First-principles data

According to HSE06 hybrid DFT, HgFrF₅ (space group Imma) has a calculated smallest direct gap of 0.84 eV.
At the r²SCAN+rVV10 level, UHTe₂ (space group R3m) shows a total magnetic moment per atom of 0.00 μB/atom.
At the r2SCAN meta-GGA level, Nd2Ni2Al (space group Immm) shows an optical dielectric constant (real part, 633 nm) of -2.3 and an optical dielectric constant (imaginary part, 633 nm) of 23.
At the HSE06 hybrid DFT level, PaBiS₄ (space group P2/m) shows a calculated smallest direct gap of 2.65 eV, a calculated energy gap including spin-orbit interaction of 2.23 eV and a calculated smallest direct gap including spin–orbit coupling (SOC) of 2.40 eV.
At the r²SCAN+U level, PuSrNaCl₆ (space group P3̄1c) shows an opposite-spin valence band edge below the VBM of 1.75 eV and an onset of opposite-spin states above the bottom of the conduction band of 1.67 eV.
At the r²SCAN shifted to the HSE06 gap level, TaMg₂LaN₄ (space group Pmn2₁) shows an index of refraction along a at a wavelength of 589 nm of 2.44, a b-axis refractive index at 589 nm of 2.36 and a refractive index along the c axis at 589 nm of 2.38.
According to r2SCAN meta-GGA, Al₃Ga₂Zn₂ (space group C2/m) has an electric field gradient (EFG) V_zz at zinc nuclei of -0.74 ×10²¹ V/m², a Zn-site field-gradient asymmetry parameter of 0.64, a magnitude of the Zn quadrupole coupling constant of 2.20 MHz, a maximum zinc nuclear quadrupole resonance (NQR) frequency of 0.617 MHz, an electric field gradient (EFG) V_zz at gallium nuclei of -3.01 ×10²¹ V/m² and a Ga-site field-gradient asymmetry parameter of 0.03.
At the r2SCAN meta-GGA level, CaPd8Pt4 (space group I4/mmm) shows a reflectivity for light of wavelength 450 nm of 60 %, a reflectivity for light of wavelength 550 nm of 63 %, a reflectivity for light of wavelength 633 nm of 67 % and a reflectivity for light of wavelength 650 nm of 68 %.